[DFT-r2SCAN] non-crystalline In2O3, O atom (bonded to 4 In at 2.14 to 2.23 Å) (the lower in coupling of 2 such), defect-free, quenched sample 3 (remark: such values missed their lab check; a learned potential made the glass): ¹⁷O NMR quadrupolar coupling parameter C_Q = -1.77 MHz, EFG tensor asymmetry = 0.85
[LAK on r2SCAN geometries] amorphous phase of InGaZnO4 (3 K/ps quench), O atom (bonded to 2 In and 2 Ga; 1.77 Å from the defect) at an O vacancy holding one H (charge +1; as H on metal; the missing O was bonded to 3 Ga; nearest metals Ga at 1.6 Å, Ga at 2.1 Å, Ga at 2.7 Å, Ga at 2.8 Å and In at 3.3 Å) (remark: such values missed their lab check; a learned potential made the glass; includes a lasting rearrangement of the glass): ¹⁷O NMR quadrupolar coupling parameter C_Q = 2.80 MHz
[HSE06 on r2SCAN geometries] amorphous InGaZnO_x (In/Ga/Zn molar ratio 3/1/1), O atom (bonded to 1 In, 1 Ga and 2 Zn; 3.25 Å from the defect) at interstitial H (charge +1; as a hydroxyl; nearest metals In at 2.6 Å, Zn at 2.7 Å, In at 2.7 Å, Ga at 2.7 Å and In at 2.8 Å) (remark: such values missed their lab check; a learned potential made the glass): ¹⁷O NMR quadrupolar coupling parameter C_Q = -3.66 MHz
[LAK on r2SCAN geometries] amorphous InGaZnO_x (In/Ga/Zn molar ratio 1/1/2), O atom (bonded to 1 In and 2 Ga; 3.20 Å from the defect) at an O vacancy (charge 0; the missing O was bonded to 1 In, 1 Ga and 2 Zn; nearest metals Zn at 1.8 Å, Ga at 2.1 Å, In at 2.5 Å, Zn at 2.6 Å and Zn at 2.9 Å) (remark: such values missed their lab check; a learned potential made the glass): ¹⁷O NMR quadrupolar coupling parameter C_Q = 4.08 MHz
[HSE06 on r2SCAN geometries] amorphous In-Ga-Zn oxide (In:Ga:Zn = 10:1:1), O atom (bonded to 4 In at 2.11 to 2.36 Å), defect-free, quenched sample 4 (remark: such values missed their lab check; a learned potential made the glass): ¹⁷O NMR quadrupolar coupling parameter C_Q = 2.75 MHz
[r2SCAN with semicore states] amorphous InGaZnO_x (In/Ga/Zn molar ratio 1/4/1), O atom (bonded to 3 Ga at 1.81 to 1.98 Å), defect-free, quenched sample 1 (remark: such values missed their lab check; a learned potential made the glass; the sign means little, as η is near 1): ¹⁷O NMR quadrupolar coupling parameter C_Q = 4.17 MHz
[HSE06 on r2SCAN geometries] amorphous In-Zn-O with In:Zn = 1:3, O atom (bonded to 1 In and 3 Zn; 2.82 Å from the defect) at interstitial H (charge -1; as a hydroxyl; nearest metals In at 2.4 Å, Zn at 2.5 Å, Zn at 2.6 Å, Zn at 2.8 Å and Zn at 2.9 Å) (remark: such values missed their lab check; a learned potential made the glass; it may ionize in a larger cell; metals trap two of the electrons, and in HSE06 such forms are almost never as stable as charge +1; includes a lasting rearrangement of the glass): ¹⁷O NMR quadrupolar coupling parameter C_Q = 1.37 MHz
[LAK on r2SCAN geometries] amorphous In-Ga-O with In:Ga = 1:5, O atom (bonded to 3 Ga; 3.75 Å from the defect) at interstitial H (charge -1; as a hydroxyl; nearest metals Ga at 2.3 Å, Ga at 2.4 Å, In at 2.6 Å, Ga at 2.8 Å and Ga at 3.0 Å) (remark: such values missed their lab check; a learned potential made the glass; metals trap two of the electrons, and in HSE06 such forms are almost never as stable as charge +1): ¹⁷O NMR quadrupolar coupling parameter C_Q = 5.36 MHz